## Au₃In₂Sn (P2₁/m), (010) facet, 5.8 Å thick
MS-B86bl results
DOS near EF (about ±0.2 eV): 0.380 states/eV per atom

## Ti2TaNbTe2 (P4mm)
vdW-DF-cx results
DOS near EF (about ±0.4 eV): 0.739 states/eV per atom

## 3R-LaCuO₂, substitutional Se on the Cu site, 1/8 substitution
r²SCAN results
net magnetic moment of the simulation cell (spin only): 1 μ_B

## Mg₃La₄Y (P4/mmm), substitutional Sr on the La site (13-fold site), 1/16 substitution
r2SCAN+D3(BJ)-ATM+SOC results
DOS near EF (about ±0.4 eV): 1.151 states/eV per atom

## Au₅Zn₂ (C2/c)
PBEsol results
B0: 153 GPa

## Zr₂Sn₃S₁₀ (P3̄m1)
r²SCAN results
theoretical maximum bandgap in the neighbourhood of the Fermi energy: 1.305 eV
theoretical E_gap (HOMO-LUMO): 1.305 eV

## HfZr₂Co₃ (P3̄m1), (101̄0) facet, 11.5 Å thick
r²SCAN results
remark: doubtful
WF: 3.57 eV

## Ru₃PtCu₂Al₂ (Fmmm)
MACE-MPA-0 (machine-learned potential) results
formation energy: -0.28 eV/atom

## IrNiSn₄ (P4/mmm)
BEEF-vdW results
DOS near EF (about ±0.2 eV): 0.346 states/eV per atom

## GeSi₃C₃Sn (Amm2), (010) facet, 17.2 Å thick
PBEsol results
remark: doubtful
DOS near EF (about ±0.2 eV): 0.226 states/eV per atom

## Fe2P-type Pt₂Ge (P6̄2m), substitutional Pd on the Pt site (10-fold site), 8.33% Pd-doped
HSE03 results
remark: doubtful
DOS near EF (about ±0.4 eV): 0.222 states/eV per atom

## Y3CoNi2 (P4/mmm), neutral Co-on-Y antisite (next to 8 Ni), 24-atom cell
BEEF-vdW results
DOS near EF (about ±0.4 eV): 0.783 states/eV per atom

## YAgSe₂ (P3̄m1), (112̄0) facet, 12.1 Å thick
r2SCAN+D3(BJ)-ATM results
surface energy σ: 0.81 J m⁻²

## ZrSnSe₄ (Pmn2₁), nanosheet, 2-layer stack
optB88-vdW results
DOS near EF (about ±0.2 eV): 0.312 states/eV per atom

## MgLa₂Y (P4mm)
r²SCAN results
a-axis lattice constant: 3.779 Å
unit-cell edge length c: 9.191 Å

## TiAl₅ (C2/m)
rev-vdW-DF2 results
remark: doubtful: it includes the strain energy of another functional's geometry
formation energy: -0.15 eV/atom

## TiVIn (I4mm)
PET-OMat-S (machine-learned potential) results
cell volume per atom: 17.6 Å³/atom

## In4As3Sb (P1), Se substituting for Sb, 1 in 4
LDA results
remark: doubtful: it includes the strain energy of another functional's geometry
ΔE_sub: -0.41 eV

## Sn4Ge4Se7S5 (P1)
r2SCAN-L results
remark: doubtful: it includes the strain energy of another functional's geometry
mixing enthalpy with respect to P21/c SnGeSe₃ and P21/c SnGeS₃: 5.293 meV/atom

## Ti8C4N3O (R-3m), neutral Ti vacancy (next to 3 C, 2 N and 1 O), 32-atom cell, from the pure elements
r²SCAN results
formation energy E_f: 5.09 eV

## Sc₃NiGa₃Si₂ (P31m), neutral vacancy on the Ga sublattice, supercell size: 27 atoms
HSE06 results
DOS near EF (about ±0.4 eV): 0.309 states/eV per atom

## TiBr₂, substitutional vanadium on the Ti site in a sheet, 12.5% V-doped
r²SCAN results
WF: 4.17 eV

## Y₂Ni₂Cu₃ (C2/m)
r2SCAN+rVV10 results
DOS near EF (about ±0.2 eV): 0.533 states/eV per atom

## Zr₆MnInBi (P6̄)
PBEsol results
crystal density: 8.100 g/cm³
avg. NN distance rNN: 2.824 Å
a-axis lattice constant: 7.902 Å
unit-cell edge length c: 3.510 Å
mean separation ⟨d⟩ between indium and its 11 closest neighbors: 3.119 Å
mean separation ⟨d⟩ between bismuth and its 11 closest neighbors: 3.122 Å